When the reaction Si-H + HCl → Si-Cl + H2 of one molecule with one Si-H bond in non-crystalline SiC hydrogenated to 42 at.% H (cell formula Si40C44H60) (at one 1.49 Å bond picked for a low transition state, with the attacked Si bonded to 1 H and 3 C, and the leaving H to 1 Si) is calculated with r2SCAN on r2SCAN+rVV10 geometries (remark: not checked against measurements; the glass is a bond-switching model), the pre-reactive complex energy relative to the separated reactants (free molecule and empty glass) is 0.10 eV.
We ran r2SCAN on r2SCAN+rVV10 geometries on the reaction Si-CH3 + HCl → Si-Cl + CH4 of one molecule with one Si-CH3 bond in Si27C18O45H54 model of porous organosilicate glass (SiCOH) with two methyls for every three silicon atoms (at one 1.83 Å bond picked as typical, with the attacked Si bonded to 3 O and 1 C, and the leaving C to 3 H and 1 Si at angles of 110°, 111° and 111° to the bond) (remark: not checked against measurements; the glass is a bond-switching model) and found that its pre-reactive complex energy relative to the separated reactants (free molecule and empty glass) is -0.26 eV.
When the reaction Si-H + H2O → Si-OH + H2 of one molecule with one Si-H bond in a-Si:H (10% H, H12Si108 cell) (at one 1.5 Å bond picked for a low transition state, with the attacked Si bonded to H at 1.50, Si at 2.32, Si at 2.37 and Si at 2.38 Å, and the leaving H to 1 Si) is calculated with r2SCAN on r2SCAN+rVV10 geometries (remark: not checked against measurements; a learned potential made the glass; other bonds change too; some cells of the glass have a lower form), the pre-reactive complex energy relative to the separated reactants (free molecule and empty glass) is -0.35 eV.
When the reaction Al-O + H2O → Al-OH + H-O of one molecule with one Al-O bond in amorphous Al2O3 (at one 1.83 Å bond picked for a low transition state and for a low product, with the attacked Al bonded to 5 O, and the leaving O to 3 Al at angles of 118° and 148° to the bond) is calculated with r2SCAN on r2SCAN+rVV10 geometries (remark: not checked against measurements; a learned potential made the glass; other bonds change too; the search is unsure in glasses with a metal; includes a lasting rearrangement of the glass), the pre-reactive complex energy relative to the separated reactants (free molecule and empty glass) is -0.77 eV.